excess Co atom in non-crystalline ZnSnO3, charge +2, mean over cells by r²SCAN (remark: a learned potential made the glass; charge or spin leaves the guest in some cells) => atoms-in-molecules charge of Co in the pre-migration state 1.42 e, M_tot at the migration IS 3 Bohr magnetons, nearest-neighbor distance of Co in the initial state of migration 1.88 Å, lattice strain energy of the amorphous network before the migration jump 3.48 eV
the reactant complex of the gas-phase protolysis MoO(CH3O)3Cl + CH3OH → MoO(CH3O)4 + HCl, singlet by ωB97X-D3(BJ) => H-Cl bond distance (bond that forms during the reaction) 2.48 Å, H-Cl Mayer bond order (bond formed by the reaction) 0.04
InAlP2 (space group P-4m2), substitutional Ag on the Al site by HSE06 => zero-phonon transition energy for electron capture by the q = -1 defect 1.28 eV, reorganisation energy λ for electron capture by a centre of charge -1 0.14 eV, ⟨ħω⟩ (e⁻ capture, initial q = -1) 31 meV, lower bound on the Huang–Rhys factor S for electron capture in charge state -1 4.5, classical barrier for nonradiative electron capture in the -1 charge state 2.33 eV, peak photon energy emitted if electron capture by the -1 charge state is radiative 1.14 eV
rock-salt ZnO doped with 16.7 at.% Ca (cation basis), stress-free, one quasi-random Zn40Ca8O48 cell by r²SCAN+rVV10 (remark: not checked against measurements) => lattice parameter a 4.345 Å
aqueous cleavage of the Si-N bond of Si(OPO(OH)2)(OH)2-NHSiH3 (a cluster model of nitride in phosphoric acid) by two HF, 3 further explicit waters, etchant at 1 mol/L, its parts already together, an alternative to the lowest path found, associative path by PBE0-D3(BJ)/SMD//B3LYP-D4 (remark: this method missed its lab check; ωB97M-V's Si-N barriers are far below those from measured etch rates) => ΔG‡ at 25 °C (maximum rise in G from the reactants or any prior minimum) 31.6 kJ mol⁻¹
amorphous Ga-Zn mixed oxide with a molar Ga-to-Zn ratio of 5:1, O atom (neighbours Ga at 1.85 Å (which has 4 O), Ga at 1.92 Å (4 O), Ga at 1.99 Å (4 O); 2.22 Å from the defect) at an O vacancy (charge +2; the missing O was bonded to 4 Ga; nearest metals Ga at 1.9 Å, Ga at 2.1 Å, Ga at 2.2 Å, Ga at 2.4 Å and Ga at 3.6 Å) by r²SCAN with half a core hole (remark: such values missed their lab check; a learned potential made the glass) => O K-edge absorption onset shift relative to the same atom without the defect 0.18 eV, shift in the center of gravity of the O K-edge absorption relative to the same atom without the defect -0.52 eV
zinc-blende GaSb (space group F-43m), N on Sb's site, neutral by r²SCAN + T-matrix and Boltzmann transport (remark: this method missed its lab check) => phonon thermal conductivity at 300 K and a defect density of 1 × 10¹⁷ cm⁻³ 36.2 W/m·K, κph (T = 300 K, n_def = 1 × 10¹⁸ cm⁻³) 35.9 W/m·K, κph (T = 300 K, n_def = 1 × 10¹⁹ cm⁻³) 33.5 W/m·K, lattice heat conductivity for 1 × 10²⁰ defects per cubic centimetre at 300 K 22.7 W/m·K, κL at 300 K with 1 × 10²¹ defects/cm³ 9.32 W/m·K
molybdenum mononitride (MoN) (space group Pnma), B in an interstitial position, most stable site, B takes a site of N and pushes that atom out, B next to 1 N, host N displaced off the lattice sites by r²SCAN => Bader charge on B 0.39 e, boron atomic volume V from Bader partitioning 6.0 Å^3
hydroxylated α-Al2O3(0001) with 15.3 bridging OH per nm², reaction OH* + H2O2 → OOH* + H2O (surface group's replacement), 1.37 nm² cell by transition-state theory on RPBE//r²SCAN+rVV10 (remark: not checked against measurements; a lower path may exist; the product isn't quite the equation's) => base-10 log of the elementary-step rate constant, in s⁻¹, from the adsorbed initial state at 100 °C -24.1, base-10 log of the elementary-step rate constant, in s⁻¹, from the adsorbed initial state at 200 °C -16.1, base-10 log of the elementary-step rate constant, in s⁻¹, from the adsorbed initial state at 300 °C -11.0, base-10 log of the elementary-step rate constant, in s⁻¹, from the adsorbed initial state at 400 °C -7.3
In at the Σ5 (310)[001] symmetric tilt grain boundary in fcc Ir, substituting for Ir 2.3 Å from the boundary plane, one solute atom per 0.94 nm² by r²SCAN (remark: this method missed its lab check) => energy change on moving the solute from a substitutional site in bulk Ir to the segregation site -0.29 eV
HZO (HfZrO4) (space group Pc), H in an interstitial position complexed with substitutional Sr on the Hf site, polar orthorhombic phase, Hf and Zr in alternate (001) planes, charge 0, spin 1/2, about C1 symmetry, nucleus: O with 1 O at 2.08 Å, 2 Zr at 2.21 to 2.31 Å and 2 Hf at 2.23 to 2.24 Å, 2.08 Å from the atom with the most spin by HSE06 (remark: this charge is never the stable one) => ¹⁷O A_iso -73.8 MHz, axial component of the ¹⁷O hyperfine tensor, (A∥ − A_iso)/2 -58.9 MHz, ¹⁷O CQ -5.38 MHz, η_EFG 0.32, N↑ − N↓ in the atom's Voronoi cell 0.357 electrons, PAW-sphere s spin population of the atom 0.011 electrons
H_i close to the Si(111)–Si3N4 boundary, 0.6 Å into the amorphous Si3N4 from interface 1, bonded to 1 N at charge +1, bonded to 1 Si at charge -1 by TASK (remark: one site in one model; shallow levels aren't counted; its depth differs with its charge) => thermodynamically stable charge state across the entire band gap of Si 1 e